First-principles data

crystal, space group, functional, shear modulus [GPa], Young's modulus [GPa]
Y2MnCo2, Immm, r2SCAN, 33, 87
Dy2RuGe2, C2/m, r2SCAN, 57, 145
Ca8Nb7SbO24(O2)4, P1, r2SCAN, 38, 101
Ti2V3C4, C2/m, r2SCAN, 159, 389
Nb2PtAl3, P6_3/mmc, r2SCAN+rVV10, 116, 287
ZrRh, Pnma, r2SCAN, 51, 138
Ca3BN3, P4/mmm, r2SCAN, 31, 82
Sc35FeSb18P18, P3m1, PBEsol, 39, 101
V3SiN, Cmcm, r2SCAN, 120, 308
Y5Sn3, P6_3/mcm, r2SCAN+rVV10, 50, 120
Zn2GeAs4, Pnma, r2SCAN, 33, 84
Bi7CoSb24S48, P1, r2SCAN+rVV10, 16, 40
AgCuZrTe3, C2/m, r2SCAN+rVV10, 22, 56
TiV3, Fm-3m, r2SCAN, 52, 133
Hf2Co2Ga, P4/mbm, r2SCAN, 60, 159
ThHf2N4, Pnma, r2SCAN, 110, 281